BaSrAg4Ge2Si2 in Amm2, +4.5% biaxial strain in the (001) plane
functional: SevenNet-l3i5 (machine-learned potential)
strain energy per atom: 12.70 meV per atom
average in-plane stress (tensile positive): 1.881 GPa

Cs2GeCl5I in I4mm
functional: DFT (PBEsol)
remark: doubtful
mean clamped-ion dielectric constant: 3.440
directionally averaged long-wavelength refractive index: 1.855

lanthanum cobalt iridium germanide La4Co3IrGe4 in I-42m, #121
functional: PBEsol+DMFT
maximum PM-phase persistent d-shell moment: 0.530 μB
largest instantaneous d-electron local moment: 1.496 μB
quasiparticle mass enhancement factor m*/mb: 1.753

Co-Cu-In compound CoCu2In2 in P3m1, #156
functional: PBEsol+SOC
theoretical band-gap energy: 0.00 eV